compound, case, theory, remark, result
F-43m InAs host with tellurium incorporated at 1.56% of the arsenic lattice positions (2.8×10²⁰ cm⁻³), "periodically repeated neutral impurity, at the pure host's r2SCAN+rVV10 lattice constants, SOC not included", LAK on r2SCAN geometries, not checked against measurements, "shift of the valence band maximum on doping, referenced to the host atomic cores -0.024 eV; Bloch spectral weight of the VB edge 99 %; fraction of the valence band edge state on tellurium 0.9 %; CBM energy of the doped crystal relative to the pristine CBM, after alignment at the host cores -0.014 eV; spectral weight P_Km(k) of the conduction band edge state 100 %; Te contribution to the conduction band minimum 0.5 %"
Ia-3 In2O3 with 9.5×10²⁰ Tl atoms/cm³ occupying 3.12% of the In positions, "periodic supercell, dopant charge state q = 0, site next to 6 O, undoped r2SCAN cell parameters, site point group 2, SOC not included", r²SCAN, "not checked against measurements; another form is close in energy, and other methods may prefer it", "shift of the valence band maximum on doping, referenced to the host atomic cores 0.006 eV; Bloch spectral weight of the VB edge 99 %; fraction of the valence band edge state on thallium 1.2 %; CBM energy of the doped crystal relative to the pristine CBM, after alignment at the host cores -0.069 eV; spectral weight P_Km(k) of the conduction band edge state 99 %; Tl contribution to the conduction band minimum 3.8 %"
P42/mnm phase of SnO2 containing 1.1×10²¹ sulfur atoms per cm³ in place of 2.08% of its oxygen atoms, "periodic array of neutral dopants, at the undoped r2SCAN lattice, site symmetry m, no spin-orbit coupling", HSE06 on r2SCAN geometries, "not checked against measurements; another form is close in energy, and other methods may prefer it", "shift of the valence band maximum on doping, referenced to the host atomic cores -0.087 eV; Bloch spectral weight of the VB edge 83 %; fraction of the valence band edge state on sulfur 2.4 %; CBM energy of the doped crystal relative to the pristine CBM, after alignment at the host cores 0.109 eV; spectral weight P_Km(k) of the conduction band edge state 98 %; S contribution to the conduction band minimum 1.5 %"
InGaZnO4 (R3m) with Si on 6.25% of the Zn sites (7.7×10²⁰ cm⁻³), "crystal with Ga and Zn in separate layers, periodic array of neutral dopants, at the undoped r2SCAN lattice, site symmetry m, no spin-orbit coupling", r²SCAN, not checked against measurements, "shift of the valence band maximum on doping, referenced to the host atomic cores -0.054 eV; Bloch spectral weight of the VB edge 78 %; fraction of the valence band edge state on silicon 0.1 %; CBM energy of the doped crystal relative to the pristine CBM, after alignment at the host cores -0.066 eV; spectral weight P_Km(k) of the conduction band edge state 98 %; Si contribution to the conduction band minimum 0.4 %"